Computed values

Compound & Space group & System & Theory & Result \\
\hline
delta-AuSn & P63/mmc & Pt substituting for Au, 1 in 16 & r2SCAN meta-GGA & lattice constant a 4.337 Å; lattice constant c 5.604 Å; mean distance from the doped site to its 8 nearest neighbours 2.791 Å; change in volume per atom -0.765 % \\
cubic IrTa3 & Pm-3n, cubic & Pt atom occupying an Ir lattice site (Pt_Ir), 1 out of 8 & r2SCAN meta-GGA & lattice constant a 5.148 Å; mean distance from the doped site to its 12 nearest neighbours 2.894 Å; change in volume per atom 0.153 % \\